Pb substituting for Sn in Ta6CoSn2 (P31m) (1 in 6) was studied in r2SCAN+SOC (remark: doubtful: it includes the strain energy of another functional's geometry), where its ΔE_sub equals 1.08 eV.
Se substituting for As in Al4N2PAs (P3m1) (1 in 4) was studied in DFT (r2SCAN), where its ΔE_sub equals -0.02 eV.
Ag substituting for Rh in Mg3Rh2PdIn3 (P-62m) (1 in 6) was studied in DFT (r2SCAN), where its cell length a equals 7.661 angstrom, its unit cell dimension c equals 3.179 angstrom, its mean distance between the dopant and its 11 nearest neighbours equals 2.954 angstrom and its volume change per atom equals 1.516 %.
Within HISS, Mg3CrN4 (Pmn2_1) is found to have a calculated maximum gap around the Fermi energy of 3.514 eV and a calculated electronic gap between occupied and empty levels of 3.514 eV.
The (10-11) surface of Ti2Se3 (R-3c) (10.3 Å film) was studied in r2SCAN+D3(BJ)-ATM (remark: doubtful: the gap is so narrow that the bands may be crossed or inverted), where its calculated smallest valence-to-conduction band gap at the same k-point equals 0.018 eV.
An isolated sheet of ordered W0.2Mo0.8S0.8Se1.2 (Cm) (1 layer) was studied in N12 (remark: doubtful), where its E_vac − E_CBM equals 3.90 eV.
Within hybrid DFT (HSE06), the (11-20) surface of HfZr2MoC4 (R3m) (8.1 Å film) (remark: doubtful: it includes the strain energy of another functional's geometry) is found to have a surface energy of 3.19 J m-2.
Within vdW-DF3-opt1, the (11-20) face of ordered In0.75Al0.25N (R-3m) (8.0 Å film) is found to have a calculated energy gap of 0.00 eV.
Rb2PdAgF6 (I4/mmm) was studied in SG4, where its DOS within ~0.4 eV of EF equals 0.282 states/eV per atom.
Within hybrid DFT (HSE06), the (11-20) face of AuInSb (P3m1) (10.1 Å film) (remark: doubtful: it includes the strain energy of another functional's geometry) is found to have a surface energy of 0.54 J m-2.
ordered Hf0.8Zr0.2SSe (Cm) was studied in MACE-MPA-0+D3(BJ) (machine-learned potential), where its bulk modulus B equals 36 GPa.
Within DFT (r2SCAN), ScZrRh2 (Fm-3m) is found to have a volume per atom of 17.2 A^3/atom.